Computed values

According to HSE06+D3(BJ), Ta6S11Br [P31m] (closely spaced impurity pair) has a near-Fermi-level density of states (DOS, window half-width ≈ 0.4 eV) of 0.451 states/eV per atom.